Calculated properties

Ca<sub>8</sub>Cr<sub>7</sub>NbO<sub>32</sub> (space group I222, no. 23) by r2SCAN+U -> shear modulus 28 GPa, Young's modulus 76 GPa
Rb<sub>3</sub>GdHf<sub>2</sub>O<sub>4</sub>N<sub>2</sub> (space group C2/m, no. 12), (131) surface plane by r2SCAN -> surface energy 0.58 J/m²
La<sub>2</sub>Ni<sub>3</sub>Ge<sub>5</sub> (space group Ibam, no. 72), (010) surface plane, NM calculation by r2SCAN -> surface energy 1.02 J/m²
BeGaAsTe (space group R3m) by r2SCAN -> net moment 0.00 μB per atom
ZnSnF<sub>4</sub> (space group C2/c, no. 15) by PBEsol -> energy of formation -2.25 eV per atom
Ba2InAs2F (space group P42/mcm), (110) surface by r2SCAN+rVV10 -> surface energy 0.70 J/m²
TaIrGe (space group F-43m, no. 216), H<sub>i</sub> by BEEF-vdW (remark: in a cell of 12 atoms, may include the filling of a band) -> binding energy of one added H atom -1.78 eV
double perovskite Sr<sub>2</sub>AlTaO<sub>6</sub> (space group Fm-3m, no. 225) by HSE06 -> theoretical least direct gap 5.28 eV, theoretical band gap with spin-orbit coupling 5.18 eV, density 6.76 g/cm³, energy above competing phases -38 meV/atom